According to transition-state theory on optB88-vdW//r2SCAN+rVV10, the reaction Ru(tmm)(CO)3 → Ru(tmm)(CO)2* + CO (Ru(tmm)(CO)3 = tricarbonyl(trimethylenemethane)ruthenium) at a full inhibitor layer of aniline (bound by aniline → aniline*; 3.3 per nm²) on F-terminated amorphous HfO2 (6.7 F nm⁻²) (in-plane cell area 1.19 nm², pressure of the gas 10 Pa) (remark: not checked against measurements; from a constrained structure, not a true saddle; one patch of a glass that a learned potential made; the slab has a lower form; with estimated vibrations) has a log10 of the net rate per site in s⁻¹, ignoring competing reactions (150 °C) of -22.3, a log10 of the net rate per site in s⁻¹, ignoring competing reactions (250 °C) of -18.3 and a log10 of the net rate per site in s⁻¹, ignoring competing reactions (350 °C) of -15.5.